At the rev-vdW-DF2//r2SCAN+rVV10 level, SiMe3Cl adsorbed on bare amorphous InGaZnO4 (adsorbed as the whole molecule, 0.86 per square nanometre) (remark: not checked against measurements; one small patch, and a learned potential made the glass; at best metastable, as a reacted form is lower in r2SCAN+rVV10) shows an energy of adsorption, negative when adsorption is favorable of -1.01 eV.

According to ωB97M-V//r2SCAN+rVV10, GeH4 adsorbed on β-Si3N4(0001) with 6.0 F and 6.0 NH per nm² (coverage 0.67 per nm², intact) (remark: not checked against measurements) has an energy of adsorption, negative when adsorption is favorable of -0.29 eV.

At the CCSD(T)-corrected RPA+rSE//r2SCAN+rVV10 level, NH₃ on the mono-H-terminated diamond(100)-(2×1) surface, one H per dimer atom (adsorbed as the whole molecule, 0.99 per square nanometre) (remark: not checked against measurements) shows an energy of adsorption, negative when adsorption is favorable of -0.12 eV.

According to optB88-vdW//rev-vdW-DF2, Ru(dmpd)2 adsorbed on Ru(0001) (dmpd: 2,4-dimethylpentadienyl) (remark: the same calculation in rev-vdW-DF2 missed its lab check) has an Ead (negative = bound) of -1.11 eV and a formation energy, ΔE_form, using solid Ru, CH₄ gas and H₂ gas as references of 12.84 eV.

At the rev-vdW-DF2 level, Mo(CO)₆ adsorbed on a bare RuAl(110) slab (adsorbed as the whole molecule, 1.00 per square nanometre) (remark: the same calculation in r2SCAN+rVV10 missed its lab check; at best metastable, as a reacted form is lower in r2SCAN+rVV10) shows an energy of adsorption, negative when adsorption is favorable of -3.24 eV.

At the HSE06-D3//r2SCAN+rVV10 level, atomic Cl adsorbed on Si(100)-(2×1), with one NH2 and one H on each dimer, and every NH2 on the same side of the row (coverage 0.85 per nm²) (remark: not checked against measurements; a self-trapped state could be lower; the gap nearly closes, so it's sensitive to the cell and method; a bond of the surface opens) shows an energy of adsorption, negative when adsorption is favorable of -2.20 eV and a ΔE_ads relative to ½ Cl₂(g) of -0.88 eV.

At the rev-vdW-DF2 level, SF₆ on θ = 0.25 ML O (fcc hollows, 2×2) on Ir(111) (adsorbed as the whole molecule, 0.98 per square nanometre) (remark: not checked against measurements) shows an energy of adsorption, negative when adsorption is favorable of -0.24 eV.

According to HSE06-D3//r2SCAN+rVV10, BH3 adsorbed on α-quartz SiO2(0001) with 9.7 geminal silanols per nm² (coverage 0.70 per nm², intact) (remark: the same calculation in r2SCAN+rVV10 missed its lab check; counts from the monomer, though the vapour can be largely dimers) has an energy of adsorption, negative when adsorption is favorable of -0.97 eV.